Calculations on CH3N(CH2)CH2 on Al-terminated RuAl(100) with rev-vdW-DF2 (remark: this method missed its lab check) yield a formation energy (against CH4(g), NH3(g) and H2(g)) of 2.10 eV.
Calculations on an In atom (with a share of the trapped electrons; neighbours O at 2.15, 2.23, 2.24, 2.36 and 2.36 Å; nearest metal In at 2.85 Å; 3.03 Å from the defect) at interstitial H (charge -1; as a hydroxyl; nearest metals In at 2.2 Å, In at 2.4 Å, In at 2.5 Å, In at 3.0 Å and In at 3.4 Å) in amorphous In2O3 with LAK on r²SCAN geometries (remark: such values missed their lab check, which had only other elements; a learned potential made the glass; it may ionize in a larger cell; metals trap two of the electrons, and in HSE06 such forms are almost never as stable as charge +1) yield a quadrupole coupling C_Q of ¹¹⁵In of -59 MHz and a field-gradient asymmetry η of 0.60.
With transition-state theory on optB88-vdW//r²SCAN+rVV10, we obtain for the reaction Hf(MeCp)2Me(OMe) → C14H19HfO* + H* (by C-H scission; Hf(MeCp)2Me(OMe) = methoxo(methyl)bis(methylcyclopentadienyl)hafnium) at a full inhibitor layer of pyridine (bound by pyridine → pyridine*; 2.5 per nm²) on clean Ru(0001) surface (1.57 nm² supercell, gas pressure 10 Pa) (remark: not checked against measurements; assumes that the H is carried off; the inhibitors move aside, over an unknown barrier; with estimated vibrations) a log10 of the net rate per site in s⁻¹, ignoring competing reactions (150 °C) of -8.5, a log10 of the net rate per site in s⁻¹, ignoring competing reactions (250 °C) of -7.7 and a log10 of the net rate per site in s⁻¹, ignoring competing reactions (350 °C) of -7.2.
With rev-vdW-DF2, we obtain for the elementary step CH2C(C)CH2* → CH2CC* + CH2* on the Mo/N termination of β-Mo2N(001) (remark: this method missed its lab check; the program warned about an electronic state) an activation barrier from the adsorbed reactant of 1.59 eV.
Calculations on BH2OC(CH3)(CHC(CH3)(O))* → acac* + BH2* on Co(0001) (acac: acetylacetonate) with r²SCAN+rVV10//rev-vdW-DF2 (remark: the same calculation in rev-vdW-DF2 missed its lab check) yield an activation barrier from the adsorbed reactant of 0.87 eV and an energy of the transition state relative to the gas-phase reactant of -1.03 eV.
Calculations on Si-terminated fluorite CoSi2(111) with an ordered adlayer of one O atom per primitive surface cell (slab cut with (Co) as the second layer, 0.77 Å beneath the top one, primitive surface mesh) with DFT (r2SCAN) (remark: not checked against measurements; the layer's order was imposed; the layer has no moiré or disorder to scatter from) yield a fraction of electrons reflected into another band of 0.43.
With transition-state theory with Eckart tunneling on PW6B95-D3(BJ)//ωB97X-D3(BJ), we obtain for the gas-phase reaction CH3CH2SH + SiH(OSiH3)3 → H2 + Si(OSiH3)3(SCH2CH3) (second reactant: a molecular model of a hydride; surface modeled: silica) (remark: not checked against measurements) a log10 of the rate constant in cm³ molecule⁻¹ s⁻¹ (100 °C, high-pressure limit) of -40.9, a log10 of the rate constant in cm³ molecule⁻¹ s⁻¹ (200 °C, high-pressure limit) of -35.7, a log10 of the rate constant in cm³ molecule⁻¹ s⁻¹ (300 °C, high-pressure limit) of -32.3 and a log10 of the rate constant in cm³ molecule⁻¹ s⁻¹ (400 °C, high-pressure limit) of -29.8.
With DFT (r2SCAN), we obtain for Y-doped polar orthorhombic ZrO2 (Pca2₁) with Y on 6.25% of cation sites and charge-compensating vacancies on 1.56% of O sites (one Zr30Y2O63 quasi-random supercell as a single-domain (001) film, equibiaxial strain of 0%, Voigt axes set with 1 on the long axis and 3 on the polarization vector counted from the fluorite structure) (remark: not checked against measurements) a piezoelectric constant e33 of -1.30 C/m², a piezoelectric constant e31 of -1.51 C/m², a piezoelectric constant e32 of -1.73 C/m², a piezoelectric constant e15 of -0.23 C/m² and a piezoelectric constant e24 of 0.71 C/m².
With rev-vdW-DF2, we obtain for BHI2/Mo(321) (remark: some starts fell apart, so it may be short-lived) a shortest bond from adsorbate I to surface Mo of 2.83 Å, a longest I-B bond length within the adsorbate of 2.15 Å and a B-H bond length within the adsorbate of 1.19 Å.
Calculations on the reaction CH3C* → CH3* + C* on Si-terminated C54-TiSi2(111) with optB88-vdW//rev-vdW-DF2 (remark: the same calculation in rev-vdW-DF2 missed its lab check) yield an activation barrier from the adsorbed reactant of 1.22 eV.
With DFT (r2SCAN), we obtain for GaAs (F-43m) (in tension along [210], other stresses relaxed) a stiffness of the softest long-wavelength acoustic wave (at 20% tensile strain) of 7.4 GPa.
With ωB97M-V//r²SCAN+rVV10, we obtain for the reaction Y* + F* + H(Me2amd)(g) → Y(Me2amd)* + HF(g) (Me2amd = N,N'-dimethylacetamidinate) at a top Y atom (originally bonded to 8 F) on YF3(010) slab (1.66 nm² surface cell) (remark: not checked against measurements) a reaction energy of the ligand's uptake of 0.67 eV.
With ωB97M-V//ωB97X-D3(BJ), we obtain for the gas-phase dissociative electron attachment e⁻ + BH(NEt2) → BH⁻ + NEt2 (remark: not checked against measurements) a thermochemical threshold energy at 0 K of 4.38 eV.
Calculations on a bilayer of WSSe (S-W-Se from the bottom) on WSSe (Se-W-S from the bottom) in AbA CbC stacking (stacking sequence read from the bottom up, capital letters denote anions) with optB86b-vdW (remark: not checked against measurements) yield an interlayer shear mode of rigid layers of 13.3 cm-1 and an interlayer breathing mode of rigid layers of 25.3 cm-1.
With transition-state theory on CCSD(T)//PBE0-D3(BJ) with Lindemann falloff, we obtain for the gas-phase reaction SiH2I2 → SiHI + HI (remark: the same calculation in ωB97M-V missed its lab check on main-group rates; the saddle lies below the separated products) a log10 of the rate constant in s⁻¹ (300 °C, in 100 Pa of N2) of -9.0.
With r²SCAN-D4/SMD//B3LYP-D4 with no outer waters, we obtain for the aqueous conversion of [VO(C6H7O7)(OH)(H2O)]⁺ (distorted octahedral, singlet, ligand bound by 1 alcohol O and 2 carboxyl O, protonated at carboxyl O ×3) to [VO(C6H7O7)(OH)(H2O)2]⁺ (octahedral, singlet, ligand bound by 1 alcohol O and 1 carboxyl O, protonated at carboxyl O ×3) (balanced by liquid water; ligand, in any protonation state: citrate) (remark: not checked against measurements) a standard Gibbs energy change at 25 °C of 4.0 kJ/mol.
Calculations on the 6-cation-layer α-Al2O3(11-20) slab (corundum, R-3c) in vacuum (hkl in the 4.8 × 4.8 × 13.0 Å cell setting, 1 NH3/36 Å² adsorbed on each face) with one-shot HSE06 on r²SCAN+rVV10 orbitals and geometries (remark: not checked against measurements; sensitive to the arrangement of H; the k-mesh can miss a band edge) yield an ionisation energy (mean of both faces) of 6.55 eV, an electron affinity (mean of both faces) of 1.08 eV and a computed band gap (counting any surface states) of 5.47 eV.
With r²SCAN-D4//ωB97X-D3(BJ), we obtain for the gas-phase dissociative ionization e⁻ + MoO2Cl(NH2) → MoO2(NH2) + Cl⁺ + 2 e⁻ (remark: not checked against measurements) a thermochemical threshold energy at 0 K of 17.46 eV.
Calculations on a Zn atom (with a share of the trapped electrons; neighbours O at 1.96, 2.05 and 2.18 Å; nearest metal Zn at 2.57 Å; 1.5 Å from the defect) at an O vacancy (charge 0; the missing O was bonded to 1 In and 3 Zn; nearest metals Zn at 1.5 Å, Zn at 1.7 Å, In at 1.9 Å, Zn at 2.5 Å and Zn at 3.6 Å) in amorphous oxide with a metal composition of In:Ga:Zn = 1:1:4 with HSE06 on r²SCAN geometries (remark: such values missed their lab check; a learned potential made the glass) yield a quadrupole coupling C_Q of ⁶⁷Zn of 29.0 MHz and a field-gradient asymmetry η of 0.62.
With scalar-relativistic MP2, we obtain for a free pair of neutral aluminum and vanadium atoms (collision: head-on, energy: CM frame, electronic state: lowest found) (remark: not checked against measurements) a distance of closest approach (at 1 eV) of 1.871 Å, a distance of closest approach (at 3 eV) of 1.711 Å, a distance of closest approach (at 10 eV) of 1.417 Å, a distance of closest approach (at 30 eV) of 1.170 Å, a distance of closest approach (at 100 eV) of 0.913 Å and a distance of closest approach (at 300 eV) of 0.652 Å.
With DFT (r2SCAN), we obtain for a Ga atom (bonded to 4 O; 3.94 Å from the defect) at an O vacancy holding one H (charge -1; as H on metal; the missing O was bonded to 2 In, 1 Ga and 1 Zn; nearest metals In at 2.0 Å, In at 2.2 Å, Ga at 2.2 Å, Zn at 2.3 Å and Ga at 3.5 Å) in amorphous oxide with a metal composition of In:Ga:Zn = 1:3:2 (remark: such values missed their lab check; a learned potential made the glass; metals trap two of the electrons, and in HSE06 such forms are almost never as stable as charge +1) a quadrupole coupling C_Q of ⁷¹Ga of 10.8 MHz and a field-gradient asymmetry η of 0.83.
With DFT (LDA), we obtain for a bilayer of WSSe (S-W-Se from the bottom) on MoSSe (Se-Mo-S from the bottom) in AbA BaB stacking (stacking sequence read from the bottom up, capital letters denote anions, lattice-matched by strain) (remark: not checked against measurements) a valence band maximum relative to the vacuum above of -4.758 eV and a conduction band minimum relative to the vacuum above of -3.860 eV.
With LAK + Boltzmann transport with a constant mean free path, we obtain for cubic Li3Pb (No. 225) (r2SCAN-optimized geometry) (remark: not checked against measurements) a transverse orbital magnetoresistance Δρ/ρ (averaged over three axes, with field times mean free path at 100 T nm) of 0.63 %, a transverse orbital magnetoresistance Δρ/ρ (averaged over three axes, with field times mean free path at 1000 T nm) of 23 %, a longitudinal orbital magnetoresistance Δρ/ρ (averaged over three axes, with field times mean free path at 100 T nm) of 0.55 % and a longitudinal orbital magnetoresistance Δρ/ρ (averaged over three axes, with field times mean free path at 1000 T nm) of 18 %.
Calculations on the 24 Zn atoms in amorphous InGaZnO4 of low density (5.24 g/cm³) (defect-free, quenched sample 2) with r²SCAN with semicore states (remark: such values missed their lab check; a learned potential made the glass) yield a mean size of the quadrupole coupling C_Q of ⁶⁷Zn (over all) of 25.5 MHz, a mean size of the quadrupole coupling C_Q of ⁶⁷Zn (over the 17 bonded to 4 O) of 26.8 MHz and a mean size of the quadrupole coupling C_Q of ⁶⁷Zn (over the 7 bonded to 5 O) of 22.4 MHz.